DFT results

crystal; symmetry; observed; functional; E_form [eV atom⁻¹]
NbN; P-62m; NbN (phase not stated): formation enthalpy -246.86 kJ/mol, or -1.2793 eV/atom (298 K); r²SCAN; -1.3
DyCu3Ga2; P6/mmm; -; r²SCAN; -0.4
tetragonal scheelite bismuth orthovanadate; -; -; HSE06; -1.9
Ba3PdCd3; Imm2; -; r²SCAN; -0.4
Mn2RhTe6; P-31m; -; r²SCAN; -0.4
Co2CrTi3; P-3m1; -; r2SCAN+rVV10; -0.2
FeIn7O28V8; C2; -; r2SCAN+U; -2.2
Sn2Te5; P1; -; r2SCAN+rVV10; -0.1
CaMgS2; R-3m; -; r²SCAN; -2.0
chalcopyrite silver aluminum disulfide; -; -; r²SCAN; -0.9
CaLa2O7W; P2_1/c; -; r2SCAN+rVV10; -3.3
iridium diboride; Pmmn; -; r²SCAN; -0.1
BiO4Sm; C2/c; -; r²SCAN; -2.2
BiGa8O24V7; P-3m1; -; r2SCAN+U; -2.2
N4O3Si3Y2; P2_1; -; r²SCAN; -2.4
dysprosium oxysulfate; C2/c; -; r2SCAN+rVV10; -3.1